DFT results

At the r2SCAN molecular dynamics level, one impact of a neutral 25 eV Ar atom on initially clean buckled-dimer Si(100)-p(2×2) with 16.9 F atoms added per nm² (at normal incidence onto a 0 K slab, aimed 0.1 Å from the highest Si, flight line 1.43 Å from F (height 0.7 Å above the top) and 1.53 Å from F (height 0.7 Å above the top)) (remark: not checked against measurements; one trajectory, not a mean) shows a θ_out of reflected Ar w.r.t. the surface normal of 19 deg, a scattering angle of reflected Ar relative to the incident direction of 161 deg and an exit angle of the SiF2 ejected from the front (from the normal) of 17 degrees. According to r2SCAN molecular dynamics, one impact of a neutral 25 eV Ar atom on hydroxylated monoclinic HfO2(-111), with 2.3 terminal OH, 2.3 bridging OH and 2.3 H2O per nm² (perpendicular incidence, path 1.16 Å from H lying 0.2 Å above the top and 1.18 Å from O lying 0.3 Å below the top, slab temperature 0 K) (remark: not checked against measurements; one trajectory, not a mean) has a θ_out of reflected Ar w.r.t. the surface normal of 24 deg and a scattering angle of reflected Ar relative to the incident direction of 156 deg.